Calculated properties

(0 1 0)-oriented Rb2HOBr surface (P2_1/m), t_film = 11.0 Å by DFT-LDA (remark: doubtful: it includes the strain energy of another functional's geometry) -> surface energy 0.28 J/m²
(1 0 0)-oriented Sc2InN3 surface (P4/nmm), t_film = 9.6 Å by r2SCAN meta-GGA -> surface energy 2.47 J/m²